Computed values

1. NaCuSe (P4/nmm), -1.2% [110] uniaxial strain: DFT-PBEsol (remark: without LO-TO splitting) ω<sub>max</sub>(Γ) 199 cm⁻¹